Relaxed structures from a DFT study of As on Ga's site at the Ga core of the perfect 60° dislocation in GaP (F-43m)

They can include metastable forms and reference structures, such as a clean host or a free molecule. Learned potentials proposed many of the starting structures, and made any amorphous part.

The defect in the dipole's cell (AsGa287P288, charge -1, net moment 1 μB), relaxed in r2SCAN:
576
Lattice="18.2202 -18.9769 -0.8794 21.7806 18.9769 0.4988 0 0 15.4207" pbc="T T T"
P 23.943 -0.381 -0.161
Ga 26.101 0.539 -0.188
P 22.142 -3.547 0.013
Ga 17.62 -2.769 -0.009
Ga 24.365 -2.735 0.029
P 20.074 -6.714 0.147
Ga 22.293 -5.918 0.131
P 15.47 -3.61 0.07
P 19.854 -16.204 0.183
Ga 15.497 -15.419 0.236
Ga 22.142 -15.408 0.186
P 22.298 -13.035 0.215
Ga 24.571 -12.274 0.236
Ga 17.861 -12.247 0.24
P 17.905 -9.885 0.243
P 24.622 -9.877 0.216
Ga 20.122 -9.082 0.203
P 26.884 -6.645 0.197
Ga 15.631 -5.959 0.202
P 29.184 -3.301 0.181
P 15.646 -13.059 0.296
Ga 26.877 -9.068 0.257
Ga 29.141 -5.758 0.258
P 10.663 -0.66 0.266
Ga 13.511 -9.135 0.356
P 13.465 -6.803 0.358
Ga 11.187 -2.929 0.384
Ga 31.639 -2.671 0.437
P 11.314 -9.921 0.478
Ga 9.106 -6.131 0.585
P 32.33 -0.366 0.569
P 38.913 -0.419 0.611
Ga 34.618 0.414 0.615
P 6.883 -6.781 0.689
P 9.098 -3.843 0.705
Ga 4.983 -2.745 0.838
P 35.057 2.755 0.791
Ga 33.083 6.735 0.918
P 5.522 -0.426 1.03
Ga 7.87 0.299 1.042
Ga 1.185 0.427 0.997
Ga 30.818 3.731 0.967
P 30.859 6.048 1.022
P 8.489 2.633 1.107
Ga 28.663 9.882 1.12
P 28.701 2.845 1.214
Ga 10.911 3.319 1.234
P 10.879 5.775 1.215
Ga 26.48 6.837 1.207
P 13.132 9.084 1.237
P 26.45 9.157 1.218
P 24.33 5.952 1.317
Ga 13.125 6.659 1.287
P 19.872 9.081 1.332
Ga 15.389 9.873 1.302
Ga 22.088 9.889 1.308
P 15.454 12.262 1.298
P 22.145 12.252 1.331
Ga 17.724 13.033 1.343
Ga 24.36 13.075 1.294
P 15.624 2.727 1.419
Ga 17.84 3.543 1.45
Ga 24.478 3.596 1.396
P 17.693 5.914 1.365
Ga 19.911 6.713 1.364
P 17.927 15.4 1.393
P 24.534 15.431 1.369
Ga 20.211 16.216 1.406
P 13.867 -0.512 1.501
P 22.319 2.758 1.471
Ga 16.016 0.369 1.601
P 20.529 -0.42 1.686
Ga 22.698 0.409 1.682
P 27.293 -0.354 1.828
P 18.761 -3.572 1.939
Ga 20.95 -2.767 1.908
P 25.599 -3.495 1.997
Ga 14.349 -2.812 1.978
P 16.541 -16.229 2.149
Ga 18.785 -15.402 2.118
Ga 21.191 -12.241 2.143
P 21.243 -9.869 2.133
Ga 23.485 -9.082 2.133
P 16.743 -6.744 2.129
P 23.455 -6.699 2.074
Ga 18.934 -5.932 2.066
Ga 25.694 -5.882 2.103
Ga 27.883 -2.665 2.069
P 18.95 -13.038 2.16
Ga 14.581 -12.252 2.236
P 27.997 -9.915 2.203
Ga 16.801 -9.098 2.175
P 30.267 -6.617 2.22
P 14.606 -9.909 2.268
Ga 12.37 -6.035 2.301
Ga 32.56 -5.894 2.341
P 12.258 -3.715 2.289
Ga 10.22 -9.165 2.425
P 32.729 -3.513 2.378
Ga 35.074 -2.756 2.445
P 10.2 -6.858 2.484
P 35.615 -0.425 2.541
Ga 37.886 0.402 2.547
Ga 31.539 0.602 2.512
Ga 5.843 -5.965 2.641
P 5.933 -3.627 2.741
Ga 8.146 -2.97 2.672
As 29.119 0.768 2.653
Ga 34.066 3.62 2.74
P 34.157 5.953 2.822
P 2.211 -0.392 2.923
P 31.861 2.919 2.857
P 8.765 -0.703 2.996
Ga 4.503 0.415 2.957
P 5.011 2.755 2.991
Ga 7.363 3.477 3.029
Ga 29.778 6.827 2.964
P 29.767 9.139 3.023
Ga 27.654 3.788 3.091
P 7.464 5.875 3.05
P 27.575 6.099 3.111
Ga 9.75 6.629 3.123
Ga 12.009 9.927 3.145
P 12.172 2.611 3.2
P 14.303 5.886 3.238
Ga 23.228 6.74 3.247
P 16.519 9.077 3.24
P 23.181 9.097 3.229
Ga 25.372 9.925 3.165
P 25.409 12.265 3.207
Ga 12.622 0.24 3.319
P 25.581 2.78 3.319
Ga 14.41 3.494 3.306
P 21.036 5.924 3.297
Ga 16.542 6.695 3.28
Ga 18.759 9.868 3.259
P 18.825 12.239 3.27
Ga 21.065 13.046 3.268
P 21.263 15.409 3.328
Ga 23.51 16.246 3.312
P 19.003 2.75 3.402
Ga 21.192 3.56 3.383
P 17.198 -0.426 3.576
P 23.811 -0.423 3.65
Ga 19.374 0.395 3.58
Ga 25.95 0.429 3.625
Ga 17.621 -2.767 3.845
P 15.472 -3.607 3.924
P 22.12 -3.569 3.865
Ga 24.336 -2.757 3.876
P 19.852 -16.205 4.039
Ga 22.141 -15.409 4.042
P 20.064 -6.724 4.001
Ga 22.282 -5.933 3.985
Ga 15.492 -15.421 4.087
P 15.643 -13.062 4.149
P 22.297 -13.036 4.071
Ga 17.857 -12.25 4.094
Ga 24.57 -12.275 4.091
P 17.901 -9.889 4.097
P 24.621 -9.878 4.071
Ga 20.117 -9.089 4.058
Ga 26.876 -9.069 4.112
P 26.883 -6.647 4.054
Ga 15.634 -5.954 4.057
Ga 29.139 -5.755 4.126
P 29.189 -3.303 4.055
P 10.664 -0.661 4.12
Ga 13.52 -9.123 4.21
P 13.469 -6.794 4.213
Ga 11.187 -2.93 4.238
P 11.325 -9.898 4.331
Ga 31.653 -2.636 4.297
Ga 9.106 -6.134 4.439
P 6.883 -6.784 4.543
P 38.901 -0.417 4.477
P 32.337 -0.34 4.474
Ga 34.608 0.407 4.484
P 9.098 -3.845 4.559
P 35.055 2.75 4.642
Ga 4.984 -2.746 4.694
Ga 30.863 3.809 4.827
Ga 33.106 6.765 4.769
P 5.524 -0.426 4.886
Ga 7.872 0.299 4.898
Ga 1.178 0.426 4.857
P 30.885 6.109 4.865
P 8.489 2.633 4.962
Ga 28.663 9.877 4.974
P 28.674 3.139 5.062
Ga 10.912 3.319 5.09
P 10.88 5.775 5.071
Ga 13.126 6.658 5.143
Ga 26.486 6.819 5.066
P 13.132 9.083 5.093
P 26.452 9.144 5.077
Ga 29.043 0.857 5.249
Ga 24.471 3.589 5.228
P 17.694 5.913 5.221
P 24.331 5.946 5.17
Ga 19.912 6.712 5.219
P 19.873 9.08 5.187
Ga 15.389 9.875 5.159
Ga 22.089 9.888 5.163
P 15.453 12.265 5.159
P 22.146 12.251 5.187
Ga 17.723 13.035 5.2
Ga 24.36 13.075 5.15
P 24.535 15.43 5.225
P 15.624 2.727 5.274
P 22.313 2.753 5.327
Ga 17.84 3.542 5.306
P 17.921 15.403 5.254
Ga 20.206 16.217 5.264
P 13.867 -0.512 5.357
Ga 16.017 0.369 5.457
Ga 22.691 0.406 5.549
P 20.523 -0.422 5.552
P 27.112 -0.323 5.597
P 18.759 -3.573 5.795
P 25.574 -3.508 5.844
Ga 14.349 -2.811 5.834
Ga 20.947 -2.769 5.764
P 23.447 -6.707 5.928
Ga 18.933 -5.933 5.921
Ga 27.822 -2.614 5.884
P 16.535 -16.231 6.003
Ga 18.78 -15.404 5.973
P 18.946 -13.04 6.015
Ga 21.188 -12.244 5.998
P 21.239 -9.873 5.988
Ga 16.802 -9.097 6.03
Ga 23.481 -9.087 5.988
P 16.743 -6.744 5.985
Ga 25.683 -5.889 5.956
Ga 14.582 -12.25 6.091
P 14.607 -9.907 6.122
P 27.997 -9.915 6.058
P 30.27 -6.621 6.077
P 12.258 -3.713 6.144
Ga 12.372 -6.033 6.157
Ga 32.558 -5.885 6.201
P 32.718 -3.502 6.245
Ga 10.223 -9.16 6.282
P 10.202 -6.855 6.34
Ga 35.062 -2.754 6.306
Ga 31.222 0.661 6.338
P 35.589 -0.421 6.418
Ga 37.867 0.402 6.415
Ga 5.845 -5.967 6.496
Ga 8.148 -2.97 6.527
P 5.935 -3.628 6.596
Ga 34.061 3.622 6.585
P 31.867 2.919 6.694
P 34.16 5.957 6.673
P 2.211 -0.392 6.779
Ga 4.503 0.415 6.812
P 5.011 2.755 6.847
Ga 29.79 6.834 6.824
P 8.768 -0.703 6.851
Ga 7.363 3.476 6.884
P 7.464 5.875 6.905
P 29.77 9.145 6.881
Ga 27.62 3.815 6.999
P 27.58 6.12 6.998
Ga 9.749 6.629 6.978
Ga 12.009 9.925 7.002
Ga 25.374 9.922 7.019
P 12.174 2.611 7.056
P 14.303 5.886 7.093
Ga 16.543 6.694 7.135
Ga 23.229 6.736 7.101
P 16.519 9.077 7.096
P 23.183 9.094 7.084
Ga 18.759 9.868 7.114
P 18.825 12.239 7.125
P 25.411 12.263 7.062
Ga 21.065 13.046 7.123
Ga 12.625 0.24 7.176
P 25.556 2.819 7.185
Ga 14.411 3.494 7.162
Ga 21.19 3.561 7.238
P 21.036 5.923 7.153
P 21.263 15.409 7.182
Ga 23.51 16.247 7.166
P 19.002 2.748 7.259
P 17.195 -0.427 7.434
Ga 19.368 0.394 7.441
P 23.849 -0.401 7.518
Ga 25.985 0.497 7.465
P 22.123 -3.561 7.721
Ga 17.621 -2.768 7.702
Ga 24.339 -2.744 7.727
Ga 22.284 -5.929 7.84
P 15.471 -3.607 7.781
P 19.851 -16.205 7.893
Ga 15.486 -15.422 7.94
Ga 22.14 -15.409 7.897
P 22.296 -13.036 7.926
Ga 17.856 -12.25 7.949
Ga 24.57 -12.275 7.946
P 24.62 -9.878 7.926
Ga 20.118 -9.087 7.913
P 20.066 -6.721 7.857
P 26.879 -6.647 7.906
Ga 15.634 -5.955 7.912
P 29.161 -3.287 7.883
P 15.641 -13.061 8.004
P 17.902 -9.888 7.953
Ga 26.875 -9.069 7.967
Ga 29.131 -5.746 7.966
P 10.665 -0.66 7.977
Ga 13.52 -9.124 8.064
P 13.469 -6.795 8.068
Ga 11.189 -2.929 8.095
P 11.325 -9.901 8.186
Ga 31.613 -2.614 8.153
Ga 9.107 -6.131 8.295
P 38.903 -0.419 8.331
P 32.176 -0.281 8.287
Ga 34.509 0.423 8.323
P 6.884 -6.781 8.4
P 9.099 -3.843 8.415
Ga 4.986 -2.746 8.548
P 35.043 2.754 8.493
Ga 33.109 6.761 8.623
P 5.525 -0.427 8.741
Ga 1.178 0.427 8.711
Ga 30.897 3.796 8.655
P 30.887 6.097 8.723
Ga 7.873 0.299 8.753
P 8.49 2.632 8.817
Ga 28.665 9.881 8.832
P 28.73 3.036 8.876
Ga 10.912 3.319 8.945
P 10.88 5.775 8.926
Ga 26.482 6.839 8.936
P 13.133 9.082 8.948
P 26.451 9.158 8.941
P 24.328 5.959 9.033
Ga 13.126 6.658 8.999
P 19.874 9.079 9.042
Ga 15.389 9.875 9.014
Ga 22.089 9.888 9.017
P 15.454 12.266 9.012
P 22.147 12.251 9.04
Ga 24.361 13.075 9.004
P 15.626 2.727 9.132
Ga 24.456 3.606 9.101
P 17.695 5.912 9.077
Ga 19.912 6.712 9.075
Ga 17.724 13.035 9.055
P 17.922 15.402 9.107
P 24.536 15.43 9.078
Ga 20.206 16.215 9.119
P 13.87 -0.511 9.215
P 22.309 2.756 9.188
Ga 17.842 3.541 9.164
Ga 16.02 0.369 9.317
P 20.528 -0.42 9.41
P 27.155 -0.332 9.441
Ga 22.696 0.409 9.403
Ga 20.949 -2.767 9.621
P 18.761 -3.571 9.651
P 25.577 -3.506 9.697
Ga 14.351 -2.811 9.691
Ga 27.834 -2.643 9.747
Ga 29.057 0.889 9.667
Ga 18.777 -15.404 9.827
P 21.24 -9.872 9.843
Ga 23.481 -9.086 9.843
P 16.745 -6.742 9.841
P 23.448 -6.704 9.783
Ga 18.935 -5.931 9.777
Ga 25.686 -5.889 9.809
P 16.53 -16.23 9.856
P 18.946 -13.04 9.87
Ga 14.588 -12.244 9.947
Ga 21.188 -12.243 9.853
P 27.997 -9.914 9.912
Ga 16.804 -9.094 9.886
P 30.266 -6.612 9.922
P 14.61 -9.903 9.978
Ga 12.372 -6.034 10.013
Ga 32.556 -5.879 10.048
P 12.26 -3.714 10.001
Ga 10.224 -9.162 10.137
P 32.714 -3.491 10.083
P 10.202 -6.856 10.196
Ga 35.06 -2.748 10.154
P 35.557 -0.411 10.24
Ga 37.849 0.404 10.254
Ga 31.357 0.682 10.316
Ga 5.845 -5.965 10.353
Ga 8.147 -2.97 10.383
Ga 34.087 3.637 10.446
P 5.934 -3.627 10.451
P 34.166 5.967 10.532
P 2.215 -0.393 10.631
P 31.889 2.956 10.559
P 8.766 -0.703 10.707
Ga 4.505 0.415 10.665
P 5.011 2.755 10.701
Ga 7.363 3.477 10.739
Ga 29.798 6.829 10.68
P 29.771 9.141 10.736
Ga 27.65 3.778 10.828
P 7.464 5.875 10.761
P 27.596 6.09 10.838
Ga 9.75 6.629 10.833
P 12.173 2.611 10.911
P 14.303 5.885 10.948
P 16.52 9.076 10.949
P 23.18 9.102 10.94
Ga 12.008 9.93 10.853
Ga 25.37 9.933 10.879
P 25.409 12.27 10.919
Ga 12.622 0.24 11.03
P 25.571 2.812 11.033
Ga 14.41 3.494 11.017
P 21.035 5.925 11.01
Ga 16.542 6.694 10.99
Ga 23.224 6.748 10.96
Ga 18.76 9.867 10.968
P 18.827 12.237 10.979
Ga 21.067 13.044 10.977
P 21.266 15.407 11.035
Ga 23.511 16.246 11.02
P 19.006 2.75 11.119
Ga 21.194 3.562 11.102
P 17.206 -0.424 11.294
Ga 19.385 0.396 11.305
Ga 25.992 0.488 11.331
P 23.86 -0.407 11.372
P 15.474 -3.605 11.637
P 22.128 -3.56 11.577
Ga 17.625 -2.766 11.559
Ga 24.346 -2.75 11.587
P 19.85 -16.204 11.747
P 20.068 -6.719 11.713
Ga 22.286 -5.928 11.696
P 29.172 -3.289 11.746
Ga 15.494 -15.42 11.799
Ga 22.14 -15.409 11.751
P 22.296 -13.035 11.781
Ga 24.57 -12.274 11.801
Ga 17.858 -12.249 11.806
P 17.903 -9.887 11.809
P 24.621 -9.877 11.781
Ga 20.119 -9.086 11.769
Ga 26.877 -9.068 11.822
P 26.882 -6.645 11.761
Ga 15.636 -5.954 11.768
Ga 29.136 -5.751 11.822
P 10.664 -0.661 11.831
P 15.643 -13.06 11.862
Ga 13.521 -9.123 11.921
P 13.47 -6.794 11.924
Ga 11.188 -2.93 11.95
P 11.325 -9.901 12.043
Ga 31.632 -2.634 12.009
Ga 9.107 -6.133 12.151
P 38.899 -0.417 12.169
P 32.266 -0.316 12.199
Ga 34.568 0.42 12.193
P 6.884 -6.785 12.256
P 9.098 -3.844 12.271
Ga 4.985 -2.745 12.403
P 35.053 2.757 12.356
Ga 30.895 3.798 12.526
Ga 33.109 6.761 12.482
P 5.525 -0.426 12.596
Ga 7.872 0.299 12.608
Ga 1.177 0.427 12.558
P 30.886 6.099 12.587
P 8.489 2.633 12.672
P 28.733 3.022 12.741
Ga 28.667 9.877 12.688
Ga 10.912 3.319 12.8
P 10.88 5.776 12.781
Ga 26.489 6.824 12.779
P 13.133 9.084 12.8
P 26.454 9.148 12.786
P 17.693 5.913 12.932
P 24.331 5.963 12.881
Ga 13.125 6.659 12.852
Ga 19.91 6.713 12.931
P 19.872 9.08 12.898
Ga 15.389 9.875 12.865
Ga 22.087 9.89 12.875
P 15.454 12.266 12.859
P 22.146 12.252 12.897
Ga 17.724 13.035 12.906
Ga 24.359 13.08 12.861
P 24.535 15.433 12.934
P 15.623 2.727 12.986
P 22.331 2.758 13.044
Ga 17.839 3.542 13.019
Ga 24.481 3.614 12.958
P 17.923 15.404 12.953
Ga 20.208 16.217 12.969
P 13.866 -0.512 13.067
Ga 16.015 0.369 13.169
P 20.562 -0.411 13.274
P 27.174 -0.333 13.307
Ga 22.745 0.415 13.281
P 18.768 -3.566 13.507
Ga 14.349 -2.812 13.545
Ga 20.958 -2.761 13.479
P 23.451 -6.702 13.639
Ga 18.938 -5.927 13.633
P 25.584 -3.506 13.557
Ga 27.841 -2.644 13.61
Ga 29.079 0.883 13.558
P 16.539 -16.229 13.714
Ga 18.783 -15.403 13.683
P 18.949 -13.038 13.726
Ga 21.19 -12.242 13.709
P 21.242 -9.87 13.699
Ga 16.805 -9.093 13.742
Ga 23.483 -9.084 13.699
P 16.747 -6.74 13.696
Ga 25.689 -5.888 13.667
Ga 14.587 -12.244 13.804
P 14.61 -9.903 13.834
P 27.997 -9.914 13.768
P 30.269 -6.618 13.778
Ga 12.371 -6.034 13.868
Ga 32.562 -5.895 13.901
P 12.258 -3.715 13.856
P 32.729 -3.513 13.935
Ga 10.224 -9.163 13.994
Ga 35.075 -2.758 14.008
P 10.202 -6.857 14.052
P 35.609 -0.425 14.097
Ga 37.883 0.403 14.11
Ga 5.844 -5.965 14.206
Ga 8.146 -2.97 14.238
Ga 31.38 0.681 14.166
P 5.933 -3.627 14.306
Ga 34.084 3.637 14.306
P 31.888 2.952 14.426
P 34.164 5.966 14.39
P 2.211 -0.391 14.483
Ga 4.503 0.416 14.519
Ga 29.792 6.83 14.543
P 8.766 -0.703 14.561
P 5.01 2.755 14.556
Ga 7.363 3.477 14.594
P 7.464 5.875 14.616
P 29.773 9.141 14.594
Ga 27.689 3.788 14.727
P 27.591 6.102 14.693
Ga 9.75 6.629 14.688
Ga 12.009 9.926 14.708
Ga 25.371 9.928 14.726
P 12.172 2.611 14.766
P 14.302 5.887 14.803
Ga 16.541 6.695 14.845
Ga 23.227 6.74 14.815
P 16.518 9.078 14.803
P 23.181 9.097 14.795
Ga 18.758 9.869 14.824
P 18.825 12.24 14.833
P 25.409 12.267 14.77
Ga 21.065 13.047 14.832
Ga 12.622 0.24 14.885
P 25.592 2.836 14.889
Ga 14.409 3.495 14.872
P 21.035 5.924 14.862
P 21.264 15.41 14.889
Ga 23.51 16.248 14.876
P 19.005 2.75 14.969
Ga 21.195 3.562 14.951
P 17.197 -0.427 15.141
Ga 19.371 0.395 15.147
